First-principles data

The recoil ejection of Cl from the surface of Si(111), with one Cl on each top Si atom (kick along the outward normal to the Cl atom, which has 1 Cl-Si bond to the surface and is outermost, 1.15 nm² cell at 0 K) was studied in r2SCAN, where its length of its Cl-Si bond to the surface (before the kick) equals 2.06 Å and its Bader charge of the kicked Cl (before the kick) equals -0.72 e.